| compound | space group | system | theory | remark | result |
|---|---|---|---|---|---|
| orthorhombic GeTeSe4 | No. 65 | at 1.5 GPa | PET-OMat-S (machine-learned potential) | - | atomic volume 26.8 Å³ per atom |
| rhombohedral Mg2SnSiO6 | No. 146 | - | PBE+D3(BJ) | doubtful | harmonic mean of the directional hole effective masses 2.116 m₀ |
| tetragonal NaCa2LaTi4O12 | No. 111 | -0.8% isotropic strain within the (100) plane | DFT (PBE) | - | effective mass of electrons 0.68 m₀ |
| Au2Ge2S5 | P-3m1 | - | PW91 | doubtful | density of states N(E) averaged over approximately EF ± 0.2 eV 0.520 states/eV per atom |